Calculated properties

PBE predicts that an ultrathin sheet of Ga₂In₂SSe₃ (ε_biax = +0.75% in plane) (remark: doubtful) has a hole mass (harmonic mean over directions) of 2.941 m_e.
LDA predicts that tetragonal NaBrF [I4/mmm, no. 139] (under 1.5 GPa pressure) has a hole mass (harmonic mean over directions) of 0.947 m_e.
PBE+D3 gives cubic Al₄SbAs₃ [P4̄3m, no. 215] a hole mass (harmonic mean over directions) of 0.203 m_e, a shear modulus (Hill average) of 38.00 GPa, a Young's modulus (Hill average) of 95.26 GPa, an elastic constant C11 of 99.20 GPa and an elastic constant C12 of 46.95 GPa.
PBE+D3 gives Cd4SSeTe2 [Pm] (at 2 GPa) a hole mass (harmonic mean over directions) of 0.152 m_e.
PBE predicts that orthorhombic SnCsClI₂ [Pmmm, no. 47] has a hole mass (harmonic mean over directions) of 0.392 m_e, a shear modulus (Hill average) of 5.80 GPa, a Young's modulus (Hill average) of 15.48 GPa, a Poisson's ratio (Hill average) of 0.334 and a longitudinal speed of sound in a polycrystal of 2.387 km/s.
PBEsol predicts that monoclinic Ga₄B₃P₇ [Cm, no. 8] (uniaxial [001] strain of +3%, laterally clamped) has a hole mass (harmonic mean over directions) of 0.267 m_e.
LAK gives tetragonal TaBiPb₂O₆ [I4/m, no. 87] a hole mass (harmonic mean over directions) of 0.460 m_e.
GLLB-SC gives CaCdSbI [Pmm2] (at 1 GPa) (remark: doubtful) a hole mass (harmonic mean over directions) of 2.106 m_e.
PBEsol predicts that PbSiC2 [P3m1] (remark: doubtful: the gap is so narrow that the bands may be inverted) has a hole mass (harmonic mean over directions) of 0.203 m_e.
rSCAN gives portlandite (CaH₂O₂) ((0001)-plane biaxial strain: +1.5%, cell clamped out of plane) a hole mass (harmonic mean over directions) of 1.345 m_e.
PBE+D3(BJ) predicts that monoclinic indium monosulfide [C2/m, no. 12] has a hole mass (harmonic mean over directions) of 0.311 m_e.
WC predicts that rhombohedral TaBiCs₄Cl₁₂ [R3̄m, no. 166] (-1% (0001) biaxial strain) has a hole mass (harmonic mean over directions) of 3.212 m_e.